DFT results

We ran scalar-relativistic r²SCAN on a single gas-phase pair of neutral As and Se atoms (collision: head-on, energy: CM frame, electronic state: lowest found) (remark: not checked against measurements) and found that its classical turning point at 1 eV is 1.702 Å, its classical turning point at 3 eV is 1.644 Å, its classical turning point at 10 eV is 1.509 Å, its classical turning point at 30 eV is 1.314 Å, its classical turning point at 100 eV is 1.049 Å and its classical turning point at 300 eV is 0.816 Å.

When a single gas-phase pair of neutral Se and Hf atoms (collision: head-on, energy: CM frame, electronic state: lowest found) is calculated with scalar-relativistic PBE0 (remark: not checked against measurements), the classical turning point at 1000 eV is 0.670 Å and the classical turning point at 3000 eV is 0.4942 Å.

We ran scalar-relativistic ωB97M-V on a single gas-phase pair of neutral Rh and Pt atoms (collision: head-on, energy: CM frame, electronic state: lowest found) (remark: not checked against measurements; lacks spin-orbit coupling, which matters here) and found that its classical turning point at 1 eV is 1.854 Å, its classical turning point at 3 eV is 1.782 Å, its classical turning point at 10 eV is 1.634 Å, its classical turning point at 30 eV is 1.440 Å and its classical turning point at 100 eV is 1.193 Å.

When an isolated pair of neutral P and Pb atoms (lowest electronic state found, head-on collision, by centre-of-mass energy) is calculated with scalar-relativistic Hartree-Fock (remark: not checked against measurements), the classical turning point at 300 eV is 0.849 Å, the classical turning point at 1000 eV is 0.605 Å and the classical turning point at 3000 eV is 0.4205 Å.

When a single gas-phase pair of neutral Zr and Re atoms (collision: head-on, energy: CM frame, electronic state: lowest found) is calculated with scalar-relativistic CCSD(T) (remark: not checked against measurements; lacks spin-orbit coupling, which matters here), the classical turning point at 1 eV is 1.708 Å, the classical turning point at 3 eV is 1.653 Å, the classical turning point at 10 eV is 1.536 Å, the classical turning point at 30 eV is 1.377 Å and the classical turning point at 100 eV is 1.156 Å.

We ran scalar-relativistic CCSD(T) on a single gas-phase pair of neutral O and Ni atoms (collision: head-on, energy: CM frame, electronic state: lowest found) (remark: not checked against measurements) and found that its classical turning point at 1 eV is 1.257 Å, its classical turning point at 3 eV is 1.211 Å, its classical turning point at 10 eV is 1.105 Å, its classical turning point at 30 eV is 0.950 Å, its classical turning point at 100 eV is 0.735 Å and its classical turning point at 300 eV is 0.552 Å.

When a single gas-phase pair of neutral Mn and Fe atoms (collision: head-on, energy: CM frame, electronic state: lowest found) is calculated with scalar-relativistic MP2 (remark: not checked against measurements), the classical turning point at 1 eV is 1.975 Å, the classical turning point at 100 eV is 0.887 Å, the classical turning point at 300 eV is 0.696 Å, the classical turning point at 1000 eV is 0.512 Å and the classical turning point at 3000 eV is 0.3549 Å.

We ran scalar-relativistic MP2 on a single gas-phase pair of neutral Sc and Cr atoms (collision: head-on, energy: CM frame, electronic state: lowest found) (remark: not checked against measurements; far from CCSD(T), as second order isn't enough) and found that its classical turning point at 10 eV is 1.299 Å and its classical turning point at 30 eV is 1.122 Å.